| crystal | case | functional | remark | result |
|---|---|---|---|---|
| PhSH adsorbed on amorphous SiO2 with 4.1 Si-CH3 per nm² | intact molecule, surface coverage 0.69 nm^-2 | r2SCAN+rVV10 | one small patch, and a learned potential made the glass | smallest interatomic distance between non-bonded adsorbate C and surface H atoms 2.65 Å |
| CO adsorbed on Si(110), with one H on each top Si atom | coverage 0.80 per nm², intact | r2SCAN+rVV10 | - | smallest interatomic distance between non-bonded adsorbate C and surface H atoms 2.95 Å; largest adsorption-induced change in C-O bond length 0.000 Å |
| 2,4-dimethyl-1,3-pentadiene adsorbed on hydroxylated α-Al2O3(0001), with 15.3 bridging OH per nm² | coverage 0.73 per nm², intact | r2SCAN+rVV10 | - | smallest interatomic distance between non-bonded adsorbate C and surface H atoms 2.37 Å |